When monoclinic ordered Mg0.25Zn0.25Cd0.25Hg0.25Se [Pm] is calculated with LDA (remark: doubtful), the hole mass (harmonic mean over directions) is 0.553 m_e.